Computed values

Task: estimate the rev-vdW-DF2//r2SCAN+rVV10 result for imidazole adsorbed on amorphous SiO2 with 4.1 Si-CH3 per nm² (non-dissociative adsorption, θ = 0.69 nm⁻²) (remark: not checked against measurements; one small patch, and a learned potential made the glass).
Answer: adsorption energy (negative if bound) -0.66 eV

Q: What does RPA+rSE@PBEsol//r2SCAN+rVV10 give for NH3 on amorphous HfO2 with 6.7 OH/nm² (non-dissociative adsorption, θ = 0.84 nm⁻²) (remark: not checked against measurements; one small patch, and a learned potential made the glass)?
A: The adsorption energy (negative if bound) is -1.06 eV.

Task: estimate the r2SCAN+rVV10 result for HBr adsorbed on hydroxylated wurtzite ZnO(0001), with 5.6 bridging OH per nm² (coverage 0.92 per nm², intact) (remark: not checked against measurements; the slab has an unscreened polarization field; at best metastable, as a reacted form is lower in r2SCAN+rVV10; a bond of the surface opens).
Answer: adsorption energy (negative if bound) -0.22 eV

Q: What does HSE06-D3//r2SCAN+rVV10 give for Pt(MeCp)Me3 adsorbed on Si(110), with one H on each top Si atom (non-dissociative adsorption, θ = 0.80 nm⁻²) (remark: not checked against measurements)?
A: The adsorption energy (negative if bound) is -0.61 eV.

Task: estimate the HSE06-D3//r2SCAN+rVV10 result for SiH2(NEt2)2 adsorbed on hydroxylated α-Al2O3(0001), with 15.3 bridging OH per nm² (non-dissociative adsorption, θ = 0.73 nm⁻²) (remark: not checked against measurements).
Answer: adsorption energy (negative if bound) -0.95 eV

Task: estimate the rev-vdW-DF2 result for ZrCp(NMe2)3 adsorbed on Ru(0001), with a quarter layer of O in hcp hollows (2×2) (non-dissociative adsorption, θ = 0.99 nm⁻²) (remark: not checked against measurements).
Answer: adsorption energy (negative if bound) -1.88 eV

Q: What does r2SCAN+rVV10//rev-vdW-DF2 give for PhMe adsorbed on Mo(110) (remark: the same calculation in rev-vdW-DF2 missed its lab check)?
A: The adsorption energy (negative if bound) is -2.87 eV and the formation energy (against CH4(g) and H2(g)) is 4.99 eV.

Task: estimate the ωB97M-V//r2SCAN+rVV10 result for CF4 adsorbed on the clean anatase TiO2(101) surface (non-dissociative adsorption, θ = 0.86 nm⁻²) (remark: not checked against measurements).
Answer: adsorption energy (negative if bound) -0.30 eV

Task: estimate the r2SCAN+rVV10 result for SiMe2(NMe2)2 adsorbed on amorphous Si3N4 with 4.3 NH2 and 4.3 NH per nm² (non-dissociative adsorption, θ = 0.86 nm⁻²) (remark: not checked against measurements; one small patch, and a learned potential made the glass; the surface is metastable, as it has a lower form).
Answer: adsorption energy (negative if bound) -0.75 eV

Task: estimate the r2SCAN+rVV10 result for C2H2 adsorbed on hydroxylated monoclinic ZrO2(-111), with 4.5 bridging OH per nm² (coverage 0.75 per nm², intact) (remark: not checked against measurements; a bond of the surface opens).
Answer: adsorption energy (negative if bound) -0.65 eV